LaPbO2Cl [I4mm]
functional: DFT (PBEsol)
ΔHf: -2.4 eV per atom

RhPtZnSn [Pmmm]
functional: DFT (PBEsol)
ΔHf: -0.4 eV per atom

PbCd4Te2Se3 [Cm]
functional: DFT (PBEsol)
ΔHf: -0.4 eV per atom

GaY2BP4 [Pm]
functional: r2SCAN meta-GGA
ΔHf: -0.8 eV per atom

ZrCdCu [P-6m2]
functional: r2SCAN meta-GGA
ΔHf: -0.1 eV per atom

Cd3Sc3As3SeS2 [Cm]
functional: HSE06 hybrid DFT
ΔHf: -1.0 eV per atom

Al4PAsSb2 [P-4m2]
functional: DFT-LDA
ΔHf: -0.3 eV per atom

MoCu3 [Fm-3m]
functional: DFT-LDA
remark: doubtful: it includes the strain energy of another functional's geometry
ΔHf: 0.3 eV per atom